Computed values

MgCd2Zn2S5 in Imm2, (100) surface, 7.9 Å film by HISS+SOC → ionization potential 6.96 eV
YHBrI in P63mc by PET-OMat-S+D3(BJ) (machine-learned potential) → single-crystal elastic constant C44 8.01 GPa, Poisson's ratio ν_H in the Hill approximation 0.243
ZnInPS in R3m, (11-20) surface plane, 4.0 Å film by LDA → ionization potential 5.87 eV
WCo3Al2 in P4/mmm, (110) surface plane, 7.7 Å film by r²SCAN → specific surface energy 2.81 J/m^2